DFT results

Within optB88-vdW, Se-site Te (TeSe) (site 5 of 5) in monoclinic Sn4Ge4SSe7 (Pm) (1 of 14 replaced) is found to have a theoretical largest spacing between adjacent energy levels near the Fermi level of 0.690 eV and a theoretical E_LUMO − E_HOMO of 0.690 eV. Within r²SCAN, orthorhombic PbZrCu2Au4Te8 (Amm2) is found to have an enthalpy of formation of -0.17 eV atom⁻¹. Within TM, stillwellite-type SrBPO5 (P3221) (remark: doubtful: it includes the strain energy of another functional's geometry) is found to have an enthalpy of formation of -2.75 eV atom⁻¹. Within GGA-PBEsol, a neutral Ti monovacancy (VTi) in rhombohedral Cr2Ti2C3N (R-3m) (calculated in a cell of 32 atoms) is found to have an average DOS within approximately ±0.4 eV of the Fermi level of 0.513 states/eV per atom, a spin polarization around the Fermi energy of 11.27 %, a total magnetization of the cell of 4.387 μB and a maximum local spin moment of 0.720 μB. Zr substituting for Hf (next to 6 N) in Hf2Nb2CN3 (P4/mmm) (1 in 8) was studied in r²SCAN, where its length of lattice vector a equals 4.482 Å, its c-axis lattice parameter equals 4.519 Å, its average of the 6 shortest interatomic distances from the doping site equals 2.277 Å and its relative change in mean atomic volume equals 0.245 %. Within HSE06, a sheet of InGaSTe (remark: doubtful) is found to have an electron affinity of 4.69 eV. Within vdW-DF2, the (11-20) surface of layered RhLiO2 (film 4.6 angstroms in thickness) is found to have an ionisation energy of 4.65 eV. Within AM05, a (0001)-oriented slab of Li (approximately 15 Å thick) is found to have an electron work function of 2.65 eV. Al substituting for Zn (site 1 of 2) in Cd2Hg3Zn3S8 (P-4) (1 in 6) was studied in LDA (remark: doubtful: it includes the strain energy of another functional's geometry), where its substitution energy E_sub equals -0.23 eV. Within r²SCAN, Pd2AuCu3 (P4/mmm) is found to have an average DOS within approximately ±0.4 eV of the Fermi level of 0.309 states/eV per atom. The (010) surface of monoclinic TlThTe2Br (P2_1/m) (film 6.7 angstroms in thickness) was studied in PET-OMat-S (machine-learned potential), where its γ_surf equals 0.28 J/m2. Within GGA-PBEsol, La2ScTiO6 (P21/c) is found to have a volume per atom of 12.6 Å³/atom.